Q: What does r2SCAN give for BaLaTcN4 in No. 11?
A: The energy above hull is 0.0 meV/atom, the cohesive energy is 5.47 eV/atom and the density is 5.50 g/cm³.

Q: What does r2SCAN give for AuAlS2 in No. 194?
A: The bulk modulus is 88 GPa.

Task: estimate the r2SCAN result for Cu2ZrTeSeS in C2/m.
Answer: electrons per atom (filled shells, Cu 3d) 9.7, band centre from the valence band top (filled shells, Cu 3d) -2.95 eV, electrons per atom (filled shells, Zr 4d) 2.9, electrons per atom (filled shells, Te 5s) 1.8, band centre from the valence band top (filled shells, Te 5s) -12.10 eV and electrons per atom (filled shells, Te 5p) 4.6

Q: What does r2SCAN+U give for Ba2GdUO6 in No. 225?
A: The net moment is 0.80 μB/atom.